Computed values

optB86b-vdW run on Rb2AgBiF6 (space group Fm-3m, #225) finished: V/N = 20.0 Å3/atom
DD-r2SCANH with spin-orbit coupling run on InGa3N4 (space group P-43m, #215) finished: Eg^dir − Eg (DD-r2SCANH) = 0.00 eV
r2SCAN for the defects, against the other code's G0W0 band edges run on cadmium metaarsenate (CdAs2O6) (space group P-31m, #162) finished: p-type pinning level above the G0W0 valence band edge = 1.98 eV, n-type Fermi-level limit below the G₀W₀ conduction band edge = -0.32 eV
r²SCAN run on MgZr6N (space group P-1), (010) surface (remark: on (010), O next to Mg and Zr, H to Zr) finished: dissociation barrier of adsorbed H2O (r2SCAN) = 0.13 eV, adsorption energy ΔE_ads of H2O dissociated into neighboring fragments, calculated with r2SCAN = -3.22 eV, energy of the H2O dissociation transition state with the r2SCAN functional = -0.897 eV
r²SCAN run on Fe6CoAl (space group R-3m, #166) finished: shear modulus G = 92 GPa, modulus of elasticity = 234 GPa
HSE run on Ca2ScSbO6 (space group P2_1/c, #14) finished: calculated Eg (direct) = 5.98 eV
r²SCAN run on MoAl2 (space group P6222), (10-10) surface finished: surface energy per unit area = 1.60 J/m2
r²SCAN run on Au2Ge (100) (space group Pbcn, #60) finished: E_vac − EF = 4.79 eV
r²SCAN run on CaGd2Ni2Sn7 (010) (space group Cmmm, #65) (remark: on (010), next to Ca and Sn) finished: H2 dissociation barrier starting from the gas-phase molecule at the r2SCAN level = 0.422 eV, dissociation barrier of adsorbed H2 (r2SCAN) = 0.54 eV, energy of the H2 dissociation transition state with the r2SCAN functional = 0.42 eV
r²SCAN run on Ti2Ga5 (101) (space group P4/mbm, #127) finished: surface energy per unit area = 1.53 J/m2
r2SCAN+rVV10 run on Ba3(BO3)As (space group P6_3/mmc, #194) finished: net magnetization = 0.00 Bohr magnetons per atom
r²SCAN run on Sc5TiN6 (space group C2/m, #12), chlorine interstitial (Cl_{i}) (remark: with the framework broken) finished: binding energy (BE) of one additional Cl atom = -5.15 eV
the study of a defect in HSE06 (with r2SCAN's lattice and size correction) run on tialite (aluminum titanate), bromine interstitial (Br_{i}) finished: HSE06 donor charge transition level below the conduction band minimum = 2.27 eV, defect acceptor ionization energy EA − EV calculated with HSE06 = 2.57 eV, min(ET − EV, EC − ET) for the deepest defect level in HSE06 = 2.27 eV
r²SCAN run on iron(II) perrhenate (FeRe2O8) (space group C2/m, #12), neutral vacant oxygen site (Va_{O}), μ_O at the O-rich limit finished: ΔEf = 3.78 eV
r²SCAN run on FeNi3Be2 (space group P4/mmm, #123) finished: net magnetization = 0.61 Bohr magnetons per atom
r²SCAN run on Sr17MnCu18P18 (10-10) (space group P3m1, #156) finished: surface energy per unit area = 0.81 J/m2